First-principles data

PBEsol+SOC run on Pt5Cu in P4/mmm, tetragonal finished: N(E) within ~0.2 eV of E_F = 1.420 states/eV per atom
DFT-r2SCAN run on Mo3Ge in Pm-3m, cubic finished: N(E) within ~0.2 eV of E_F = 0.780 states/eV per atom, average band velocity magnitude at E_F = 4.483 10⁵ m/s
DFT-PBEsol run on Al3NbMo4 in P4/mmm, tetragonal, -0.5% biaxial strain in the (100) plane finished: N(E) within ~0.2 eV of E_F = 0.622 states/eV per atom, strain energy = 1.140 meV atom⁻¹, mean biaxial stress (tension positive) = -2.120 GPa
HISS run on MgZrZn in P4/nmm finished: N(E) within ~0.2 eV of E_F = 0.450 states/eV per atom